r²SCAN+rVV10 predicts that initially bare α-Al2O3(1-102), after adsorbing 8.2 HBr per nm² (1.22 nm² cell) (remark: a rebuilt layer, which a real surface needn't reach; from a provisional projection) has an initial-state average ICOHP of the back bonds to O left unbroken, for surface Al that gains 1 added Br neighbors of -5.00 eV and a mean ICOHP per intact Al–O back bond in the modified surface, surface Al carrying 1 added Br of -4.34 eV.